First-principles data

Calculations on a neutral O vacancy in H4FeO2Cl2 (space group C2/m) (36-atom cell, from the pure elements) with r²SCAN (remark: doubtful: it includes the strain energy of another functional's geometry) yield an E_form of 2.50 eV.
With PET-OMat-S (machine-learned potential), we obtain for a neutral sodium vacancy (VNa) in CuAu-type BiNa (32-atom supercell, Bi-rich conditions) an E_form of 0.30 eV.
With PBEsol, we obtain for a neutral aluminum vacancy (VAl) (site 2 of 2) in D022 Al3Ti (space group I4/mmm, no. 139) (36-atom supercell, Al-rich conditions) an E_form of 2.71 eV.
With PBE, we obtain for a neutral silicon vacancy (VSi) (site 2 of 2) in NbSi4Ti3 (space group Pmmm, no. 47) (supercell size: 32 atoms, reference: pure elements) an E_form of 2.01 eV.
With PBEsol, we obtain for a neutral germanium vacancy (VGe) (next to 3 Pd and 6 Ti) in GePdTi (space group P31m, no. 157) (supercell size: 27 atoms, reference: pure elements) (remark: doubtful: it includes the strain energy of another functional's geometry) an E_form of 3.41 eV.
Calculations on neutral interstitial nitrogen (N_i) in NW (space group P63mc, no. 186) (36-atom supercell, W-rich conditions) with r²SCAN (remark: doubtful: it includes the strain energy of another functional's geometry) yield an E_form of 1.14 eV.
With SevenNet-0 (machine-learned potential), we obtain for a neutral zinc vacancy (VZn) in ordered Mg0.25Cd0.5Zn0.25O (space group Amm2, no. 38) (supercell size: 32 atoms, reference: pure elements) an E_form of 5.04 eV.
With r²SCAN, we obtain for neutral antisite aluminum on the gallium sublattice (AlGa) in Al4As2GaInP4 (space group C2, no. 5) (supercell size: 48 atoms, reference: pure elements) (remark: doubtful: it includes the strain energy of another functional's geometry) an E_form of -0.44 eV.
Calculations on a neutral O vacancy in PbSiO3 (space group Pm-3m) (40-atom cell, from the pure elements) with LAK (remark: doubtful: it includes the strain energy of another functional's geometry) yield an E_form of 5.60 eV.
When Au (fcc, Fm-3m) is measured, the vacancy formation energy is 0.98 eV. With EAM (force field), we obtain for a neutral Au vacancy in Au (space group Fm-3m) (27-atom cell, from the pure elements) an E_form of 1.07 eV.
With PET-OMat-S (machine-learned potential), we obtain for a neutral lithium vacancy (VLi) in GeLi2PbS4 (space group I-42m, no. 121) (supercell size: 32 atoms, reference: pure elements) an E_form of 2.98 eV.
With PBEsol, we obtain for a neutral hafnium vacancy (VHf) (site 1 of 2) in ordered HfGe0.5Si0.5O4 (space group I-4, no. 82) (supercell size: 24 atoms, reference: pure elements) (remark: doubtful: it includes the strain energy of another functional's geometry) an E_form of 16.84 eV.
With WC, we obtain for neutral interstitial indium (In_i) in Al4As6GaIn (space group P2, no. 3) (supercell size: 24 atoms, reference: pure elements) (remark: doubtful: it includes the strain energy of another functional's geometry) an E_form of 2.89 eV.
Calculations on neutral interstitial carbon (C_i) in C3Ga4 (space group R-3m, no. 166) (28-atom supercell, Ga-rich conditions) with RPBE (remark: doubtful: it includes the strain energy of another functional's geometry) yield an E_form of 2.85 eV.
Calculations on neutral antisite indium on the selenium sublattice (InSe) in β-InSe (32-atom supercell, In-rich conditions) with MACE-MPA-0+D3(BJ) (machine-learned potential) yield an E_form of 1.12 eV.
Calculations on a neutral oxygen vacancy (VO) (site 4 of 8) in LaO8ScTa2 (space group Cm, no. 8) (supercell size: 24 atoms, reference: pure elements) with vdW-DF (remark: doubtful: it includes the strain energy of another functional's geometry) yield an E_form of 6.50 eV.
With PBEsol, we obtain for a neutral aluminum vacancy (VAl) (12-fold site) in AgAl3Cu (space group P3m1, no. 156) (supercell size: 30 atoms, reference: pure elements) an E_form of 0.19 eV.
Calculations on a neutral nitrogen vacancy (VN) (site 2 of 3) in ordered In0.4Ga0.6N (space group C2, no. 5) (supercell size: 30 atoms, reference: pure elements) with MACE-MPA-0 (machine-learned potential) yield an E_form of 2.00 eV.
With PBE, we obtain for a neutral Si vacancy (site 2 of 5) in GeSi7 (space group C2/m) (32-atom cell, Si-rich) an E_form of 3.38 eV.
Calculations on a neutral In-on-Ga antisite (next to 1 Ga and 3 Te) in InGa3Te2Se2 (space group P3m1) (32-atom cell, from the pure elements) with LDA (remark: doubtful: it includes the strain energy of another functional's geometry) yield an E_form of 0.19 eV.
With SevenNet-l3i5 (machine-learned potential), we obtain for a neutral F interstitial in Mg2TiGeO6 (space group R3) (40-atom cell, from the pure elements) an E_form of 0.48 eV.
With PBEsol, we obtain for a neutral hydrogen interstitial (H_i) in GeS (space group R3m, no. 160) (32-atom supercell, Ge-rich conditions) (remark: doubtful) an E_form of 1.43 eV.
Calculations on a neutral Li interstitial in Ge5Si (space group Cm) (under +1.5% of biaxial strain in the (11-20) plane ({110} on the underlying cubic axes), 24-atom cell, Ge-rich) with PBE (remark: doubtful) yield an E_form of -0.03 eV.
With SCAN, we obtain for a neutral oxygen vacancy (VO) (next to 1 Mg and 3 Zn) in ordered Mg0.5Zn0.5O (space group Cm, no. 8) (referenced to the elemental phases, 32 atoms per supercell, biaxial ε∥ = -2% in (10-10)) (remark: doubtful: it includes the strain energy of another functional's geometry) an E_form of 4.83 eV.
With PET-MAD-S 1.6 (machine-learned potential), we obtain for neutral interstitial yttrium (Y_i) in SeY (space group I4/mmm, no. 139) (-2% biaxial (001) strain, 32-atom supercell, Y-rich conditions) an E_form of 6.77 eV.
Calculations on a neutral Al-on-Ga antisite (site 1 of 2) in InGa2AlO6 (space group R3) (40-atom cell, from the pure elements) with PBEsol yield an E_form of -2.80 eV.
Calculations on a neutral C vacancy (site 5 of 6) in SnSi5C6 (space group P3m1) (48-atom cell, from the pure elements) with PBEsol yield an E_form of 3.70 eV.
With PET-OMat-S+D3(BJ) (machine-learned potential), we obtain for a neutral Pb vacancy in PbSi3C4 (space group Pmm2) (32-atom cell, from the pure elements) an E_form of 2.36 eV.
Calculations on neutral antisite silicon on the germanium sublattice (SiGe) in GeN4Si2 (space group I-42d, no. 122) (supercell size: 28 atoms, reference: pure elements) with MACE-MPA-0 (machine-learned potential) yield an E_form of -2.30 eV.
Calculations on a neutral gallium vacancy (VGa) in ordered CuIn0.5Ga0.5O2 (space group P-3m1, no. 164) (supercell size: 32 atoms, reference: pure elements) with PBEsol yield an E_form of 6.46 eV.
Calculations on a neutral copper vacancy (VCu) (site 2 of 2) in ordered CuGa0.5Al0.5S2 (space group I-4, no. 82) (referenced to the elemental phases, 32 atoms per supercell, biaxial ε∥ = +2.25% in (001)) with PBE+D3(BJ) (remark: doubtful: it includes the strain energy of another functional's geometry) yield an E_form of 0.84 eV.
With PET-MAD-S 1.6 (machine-learned potential), we obtain for a neutral zirconium vacancy (VZr) (site 3 of 3) in CN2Zr3 (space group P-3m1, no. 164) (supercell size: 36 atoms, reference: pure elements) an E_form of 3.10 eV.